With ωB97M-V/SMD//B3LYP-D4 with 12 explicit outer waters plus a DLPNO-CCSD(T) correction found without them, we obtain for the aqueous-phase ligand substitution [Au(C₂H₅NO₂)(OH)(H₂O)₂]²⁺ + C₂H₄NO₂⁻ → [Au(C₂H₄NO₂)₂]⁺ + 3 H₂O (ligand, in any protonation state: glycinate) (remark: the same calculation in ωB97M-V/SMD missed its lab check; the method's mean absolute error on like measurements is 2.3 log units; a structure keeps a stray imaginary mode) a log10 of the stability constant at 25 °C of 19.5. Calculations on the displacement of one H₂O from aqueous [Mo(H₂O)₆]³⁺ by HPO₄²⁻ to form [Mo(HPO₄)(H₂O)₅]⁺ (ligand, in any protonation state: phosphate) with LC-ωPBE-D3(BJ)/SMD//B3LYP-D4 with no outer waters (remark: the same calculation in ωB97M-V/SMD missed its lab check; the method's mean absolute error on like measurements is 10.4 log units) yield a log10 of the stability constant at 25 °C of 23.8. Calculations on the aqueous equilibrium [Ga(C3H2O4)2(H2O)2]⁻ + C3H2O4²⁻ ⇌ [Ga(C3H2O4)3]³⁻ + 2 H2O (ligand, in any protonation state: malonate) with ωB97M-V/SMD//B3LYP-D4 with 12 explicit outer waters (remark: this method missed its lab check; the method's mean absolute error on like measurements is 2.5 log units) yield a log10 of the stability constant at 25 °C of -1.6 and a standard free energy of reaction (ΔG°_r, 25 °C) of 8.8 kJ/mol. Calculations on the aqueous equilibrium [Ga(H2O)6]³⁺ + C4H13N3 ⇌ [Ga(C4H13N3)(H2O)3]³⁺ + 3 H2O (ligand, in any protonation state: diethylenetriamine) with ωB97M-V/SMD//B3LYP-D4 with no outer waters (remark: this method missed its lab check; the method's mean absolute error on like measurements is 9.3 log units) yield a log10 of the stability constant at 25 °C of 27.5 and a standard free energy of reaction (ΔG°_r, 25 °C) of -156.9 kJ/mol. With PBE0-D3(BJ)/SMD//B3LYP-D4 with no outer waters, we obtain for the aqueous-phase reaction [Cu(C₂H₈N₂)₂(H₂O)₂]²⁺ + C₂H₈N₂ → [Cu(C₂H₈N₂)₃]²⁺ + 2 H₂O (ligand, in any protonation state: ethylenediamine) (remark: the same calculation in ωB97M-V/SMD missed its lab check; the method's mean absolute error on like measurements is 10.0 log units) a log10 of the stability constant at 25 °C of 2.4. With ωB97M-V/C-PCM//B3LYP-D4 with no outer waters, we obtain for Ba(H₂O)₉²⁺ + Cl⁻ = BaCl(H₂O)₇⁺ + 2 H₂O (aqueous) (remark: the same calculation in ωB97M-V/SMD missed its lab check) a log10 of the stability constant at 25 °C of 2.2. With ωB97M-V/SMD//B3LYP-D4 with 12 explicit outer waters, we obtain for the reaction of [Ce(H₂PO₄)(H₂O)₈]³⁺ with H₂PO₄⁻ in water to give [Ce(H₂PO₄)₂(H₂O)₇]²⁺ and H₂O (ligand, in any protonation state: phosphate) (remark: this method missed its lab check; the method's mean absolute error on like measurements is 2.5 log units) a log10 of the stability constant at 25 °C of 6.5 and a standard free energy of reaction (ΔG°_r, 25 °C) of -37.3 kJ/mol. With r2SCAN-D4/SMD//B3LYP-D4 with 12 explicit outer waters, we obtain for the reaction of [Ce(H₂O)₈]³⁺ with C₅H₈NO₂⁻ in water to give [Ce(C₅H₈NO₂)(H₂O)₇]²⁺ and H₂O (ligand, in any protonation state: L-prolinate) (remark: the same calculation in ωB97M-V/SMD missed its lab check; the method's mean absolute error on like measurements is 2.9 log units; Ce's f orbital was held fixed, which can move it by several kJ/mol) a log10 of the stability constant at 25 °C of 4.1. With LC-ωPBE-D3(BJ)/SMD//B3LYP-D4 with no outer waters, we obtain for the reaction of [Co(H₂O)₆]³⁺ with C₃H₃N₂⁻ in water to give [Co(C₃H₄N₂)(OH)(H₂O)₄]²⁺ and H₂O (ligand, in any protonation state: imidazole) (remark: the same calculation in ωB97M-V/SMD missed its lab check; the method's mean absolute error on like measurements is 10.4 log units) a log10 of the stability constant at 25 °C of 36.0. Calculations on the aqueous equilibrium [Cr(NH2OH)(H2O)5]³⁺ + NH2OH ⇌ [Cr(NH2OH)2(H2O)4]³⁺ + H2O (ligand, in any protonation state: hydroxylamine) with r2SCAN-D4/SMD//B3LYP-D4 with 12 explicit outer waters (remark: the same calculation in ωB97M-V/SMD missed its lab check; the method's mean absolute error on like measurements is 2.9 log units) yield a log10 of the stability constant at 25 °C of 5.4. With r2SCAN-D4/SMD//B3LYP-D4 with 12 explicit outer waters, we obtain for the aqueous equilibrium [Ce(H2O)9]⁴⁺ + C5H7O2⁻ ⇌ [Ce(C5H7O2)(H2O)6]³⁺ + 3 H2O (ligand, in any protonation state: acetylacetonate) (remark: the same calculation in ωB97M-V/SMD missed its lab check; the method's mean absolute error on like measurements is 2.9 log units) a log10 of the stability constant at 25 °C of 16.3. With ωB97M-V/SMD//B3LYP-D4 with 12 explicit outer waters, we obtain for the aqueous equilibrium [Ba(H2O)9]²⁺ + C2H3O2⁻ ⇌ [Ba(C2H3O2)(H2O)8]⁺ + H2O (ligand, in any protonation state: acetate) (remark: this method missed its lab check; the method's mean absolute error on like measurements is 2.5 log units) a log10 of the stability constant at 25 °C of 2.6 and a standard free energy of reaction (ΔG°_r, 25 °C) of -15.0 kJ/mol. Calculations on the aqueous equilibrium [Ce(H2O)8]³⁺ + C5HF6O2⁻ ⇌ [Ce(C5HF6O2)(H2O)6]²⁺ + 2 H2O (ligand, in any protonation state: hexafluoroacetylacetonate) with PBE0-D3(BJ)/SMD//B3LYP-D4 with no outer waters (remark: the same calculation in ωB97M-V/SMD missed its lab check; the method's mean absolute error on like measurements is 10.0 log units) yield a log10 of the stability constant at 25 °C of 6.2. Calculations on [Bi(H₂O)₈]³⁺(aq) + C₁₀H₁₂N₂O₈⁴⁻(aq) ⇌ [Bi(C₁₀H₁₂N₂O₈)(H₂O)₂]⁻(aq) + 6 H₂O (ligand, in any protonation state: ethylenediaminetetraacetate) with PBE0-D3(BJ)/SMD//B3LYP-D4 with no outer waters (remark: the same calculation in ωB97M-V/SMD missed its lab check; the method's mean absolute error on like measurements is 10.0 log units) yield a log10 of the stability constant at 25 °C of 59.6. Calculations on the addition of one C₃H₂O₄²⁻ to aqueous [In(C₃H₂O₄)₂(H₂O)₂]⁻, giving [In(C₃H₂O₄)₃]³⁻ with release of 2 H₂O (ligand, in any protonation state: malonate) with PBE0-D3(BJ)/SMD//B3LYP-D4 with no outer waters (remark: the same calculation in ωB97M-V/SMD missed its lab check; the method's mean absolute error on like measurements is 10.0 log units; a structure keeps a stray imaginary mode) yield a log10 of the stability constant at 25 °C of 11.5. With r2SCAN-D4/SMD//B3LYP-D4 with no outer waters, we obtain for the aqueous equilibrium [Mn(H2O)6]²⁺ + Br⁻ ⇌ [MnBr(H2O)5]⁺ + H2O (remark: the same calculation in ωB97M-V/SMD missed its lab check; the method's mean absolute error on like measurements is 10.1 log units) a log10 of the stability constant at 25 °C of 7.1. Calculations on the anation of aqueous [Ru(H₂O)₆]²⁺ by Br⁻ yielding [RuBr(H₂O)₅]⁺ + H₂O with ωB97M-V/SMD//B3LYP-D4 with 12 explicit outer waters plus a DLPNO-CCSD(T) correction found without them (remark: the same calculation in ωB97M-V/SMD missed its lab check; the method's mean absolute error on like measurements is 2.3 log units; a structure keeps a stray imaginary mode) yield a log10 of the stability constant at 25 °C of 2.2. Calculations on the ligand substitution [Ga(H₂O)₆]³⁺ + C₉H₆NO⁻ → [Ga(C₉H₆NO)(H₂O)₄]²⁺ + 2 H₂O in water (ligand, in any protonation state: 8-hydroxyquinolinate) with LC-ωPBE-D3(BJ)/SMD//B3LYP-D4 with no outer waters (remark: the same calculation in ωB97M-V/SMD missed its lab check; the method's mean absolute error on like measurements is 10.4 log units) yield a log10 of the stability constant at 25 °C of 29.2. With ωB97M-V/C-PCM//B3LYP-D4 with no outer waters, we obtain for the displacement of H₂O from [Co(C₃H₄N₂)(H₂O)₅]³⁺ by C₃H₄N₂ to form [Co(C₃H₄N₂)₂(H₂O)₄]³⁺ in aqueous solution (ligand, in any protonation state: imidazole) (remark: the same calculation in ωB97M-V/SMD missed its lab check; a species may have a lower form) a log10 of the stability constant at 25 °C of 13.5. Calculations on the binding of C₂H₈N₂ to [Co(C₂H₈N₂)(H₂O)₄]³⁺ in water to give [Co(C₂H₈N₂)₂(H₂O)₂]³⁺ and 2 H₂O (ligand, in any protonation state: ethylenediamine) with ωB97M-V/SMD//B3LYP-D4 with 12 explicit outer waters plus a DLPNO-CCSD(T) correction found without them (remark: the same calculation in ωB97M-V/SMD missed its lab check; the method's mean absolute error on like measurements is 2.3 log units; a structure keeps a stray imaginary mode) yield a log10 of the stability constant at 25 °C of 21.0. With r2SCAN-D4/SMD//B3LYP-D4 with 12 explicit outer waters, we obtain for the aqueous equilibrium [Ce(H2O)8]³⁺ + C8H4O4²⁻ ⇌ [Ce(C8H4O4)(H2O)8]⁺ (ligand, in any protonation state: phthalate) (remark: the same calculation in ωB97M-V/SMD missed its lab check; the method's mean absolute error on like measurements is 2.9 log units; Ce's f orbital was held fixed, which can move it by several kJ/mol) a log10 of the stability constant at 25 °C of 7.6. Calculations on the aqueous-phase ligand substitution [Ba(H₂O)₉]²⁺ + C₅H₇O₂⁻ → [Ba(C₅H₇O₂)(H₂O)₇]⁺ + 2 H₂O (ligand, in any protonation state: acetylacetonate) with r2SCAN-D4/SMD//B3LYP-D4 with 12 explicit outer waters (remark: the same calculation in ωB97M-V/SMD missed its lab check; the method's mean absolute error on like measurements is 2.9 log units) yield a log10 of the stability constant at 25 °C of 5.8. With DLPNO-CCSD(T)/CBS//B3LYP-D4 plus ωB97M-V/SMD solvation with no outer waters, we obtain for the reaction [Pt(C₃H₄N₂)(H₂O)₃]²⁺ + C₃H₄N₂ ⇌ [Pt(C₃H₄N₂)₂(H₂O)₂]²⁺ + H₂O in aqueous solution (ligand, in any protonation state: pyrazole) (remark: the same calculation in ωB97M-V/SMD missed its lab check; the method's mean absolute error on like measurements is 9.5 log units) a log10 of the stability constant at 25 °C of 13.6. Calculations on the binding of C₂H₇NO to [Cr(C₂H₈NO)(OH)(H₂O)₄]³⁺ in water to give [Cr(C₂H₇NO)(C₂H₈NO)(OH)(H₂O)₂]³⁺ and 2 H₂O (ligand, in any protonation state: ethanolamine) with ωB97M-V/SMD//B3LYP-D4 with no outer waters (remark: this method missed its lab check; the method's mean absolute error on like measurements is 9.3 log units) yield a log10 of the stability constant at 25 °C of 8.6 and a standard free energy of reaction (ΔG°_r, 25 °C) of -49.3 kJ/mol.